Simulation summary

crystal, symmetry, case, method, remark, result
CoPt4Ni4, I4/mmm, "(100) surface, 15.8 Å film", HISS, doubtful, work function 4.57 eV
double perovskite Ba₂LiOsO₆, -, "S_O defect, 16.7% S doping", r²SCAN, -, lattice constant a 8.455 Å; mean distance from the doped site to its nearest neighbour 2.329 Å; change in volume per atom 14.08 %
InSnSb, F-43m, -, r²SCAN+D3(BJ), doubtful, density of states within about 0.4 eV of the Fermi level 0.347 states/eV per atom
LaPtInGa₂, "P4/nmm, tetragonal", -, optB86b-vdW, -, density of states within about 0.2 eV of the Fermi level 0.452 states/eV per atom